DFT results

1. SrAuSi3 [I4mm]: r²SCAN resistivity at 300 K 23 μΩ cm
2. MoWN4 [Pmm2]: MS1 computed band gap 1.1 eV
3. Au2Zr3Hf [P4mm, #99]: PET-OMAD-S (machine-learned potential) bulk modulus 121 GPa
4. Cd3PBrI2 [Pm, #6], under uniaxial strain of -1.5% in the [010] direction: r²SCAN longest distance from Br to its first shell of neighbours 2.854 Å, mean transverse strain 0.508 %
5. GaAl3Ag4Zr4 [Imm2, #44]: r²SCAN (remark: doubtful: the cell and its end members may not have kept one structure) energy of mixing from ZrAgAl and ZrAgGa in the P-6m2 structure -0.247 meV/atom
6. MgO [R3m, #160], lattice fixed to that of ZnO: r²SCAN lowest optical phonon at the zone centre (negative if imaginary) 118.4 cm⁻¹
7. AlBPSb [P3m1, #156], under biaxial strain of +2% in the (0001) plane, other dimensions fixed: PBEsol+SOC energy relative to the unstrained cell 10.51 meV/atom, mean in-plane stress, positive in tension 4.202 GPa
8. Ge2STe3 [Cm, #8]: rVV10 lowest optical phonon at the zone centre (negative if imaginary) 45.07 cm⁻¹